C$_2$Ca$_3$Hf$_3$Sn$_2$ in P-4m2 by PBEsol → formation energy -0.38 eV per atom
Ag$_2$HgMg$_3$Y$_3$ in Amm2 by PBEsol → density of states within about 0.2 eV of the Fermi level 1.014 states/eV per atom
PbSi2Ge3 in I-4m2 by PBE → density 5.279 g/cm³, mean distance to the nearest neighbour 2.501 Å, lattice constant a 4.117 Å, lattice constant c 17.86 Å, mean distance from the Pb site to its 4 nearest neighbours 2.705 Å
GeHf$_2$O$_8$Si in I-4m2 by revPBE (remark: doubtful: it includes the strain energy of another functional's geometry) → formation energy -2.71 eV per atom
HfMoSi4 in Cmme by PET-OMAD-S (machine-learned potential) → formation energy -0.50 eV per atom
SnSi5 in P3m1 by SevenNet-0 (machine-learned potential) → volume 22.3 Å³ per atom
ZrTi3O8 in P1 by PBE → lattice constant a 3.881 Å, lattice constant b 5.678 Å, lattice constant c 7.712 Å, density 4.031 g/cm³, mean distance to the nearest neighbour 1.932 Å, shortest distance from O to its first shell of neighbours 1.877 Å
C$_3$SiSn$_4$ in P3m1 by LDA → density of states within about 0.2 eV of the Fermi level 0.317 states/eV per atom
TiSi3O8 in I-42d, I212121 order by r2SCAN+D3(BJ)-ATM → volume 18.3 Å³ per atom
N$_3$NbTaTi in Imm2 by r²SCAN → lattice constant a 3.060 Å, lattice constant b 4.344 Å, lattice constant c 9.339 Å, density 9.730 g/cm³, mean distance to the nearest neighbour 2.138 Å, shortest distance from Ta to its first shell of neighbours 2.166 Å
cubic dititanium carbide, +0.8% (110) biaxial strain by LDA → density of states within about 0.4 eV of the Fermi level 0.532 states/eV per atom
AlB$_2$Ga$_2$N$_5$ in Imm2, -2.4% (001) biaxial strain by rVV10 → lattice constant a 2.859 Å, lattice constant b 14.27 Å, lattice constant c 4.326 Å, density 4.856 g/cm³, mean distance to the nearest neighbour 1.691 Å, shortest distance from Ga to its first shell of neighbours 1.916 Å